DFT results

r²SCAN+rVV10 predicts that cubic Rb2TeCl6(100) covered by CaFe2O4-type SrY2O4(001) has a work of separation of 0.41 J/m², a minimum interfacial distance of 2.81 Å and an interface dipole (ID) of 1.32 eV.
r²SCAN+rVV10 predicts that tetragonal Mn3Ga(001) covered by L12 HfIr3(100) has a work of separation of 6.15 J/m², a minimum interfacial distance of 2.61 Å and a contact potential across the interface of 0.93 eV.
r²SCAN+rVV10 with HSE06 band edges gives Pd(100)/1L BiOCl (remark: this method failed a lab check: a barrier's change between two contacts, against spectra) a p-type Schottky barrier height of 3.499 eV.
r²SCAN+rVV10 with HSE06 band edges predicts that cubic antiperovskite Ca3PN(100)/cubic RbCl(100) has a VBM of Ca3PN relative to RbCl of 5.25 eV and a CBM of Ca3PN relative to RbCl of 0.57 eV.
r²SCAN+rVV10 predicts that tetragonal MgSiAs2(001) covered by trigonal Te(10-10) has a work of separation of 0.80 J/m², a minimum interfacial distance of 2.50 Å and an interface dipole (ID) of -0.38 eV.
r²SCAN with hybrid band edges gives amorphous Si0.8La0.2O1.9 deposited on 4H-SiC (remark: a learned potential made the glass; this method failed a lab check: barrier for electrons) an electron barrier height of 2.446 eV.
r²SCAN+rVV10 predicts that B2 TiTc(100) covered by hexagonal AuSn(10-11) has a work of separation of 3.82 J/m², a minimum interfacial distance of 2.69 Å and a contact potential across the interface of 0.10 eV.
DFT-r2SCAN predicts that crystalline TiW/amorphous HfO2, with 2 interfacial O atoms per nm² (remark: a learned potential made the glass) has a vacuum work function of the separated metal slab of 3.753 eV and a work of separation W_sep without relaxation of 3.255 J/m².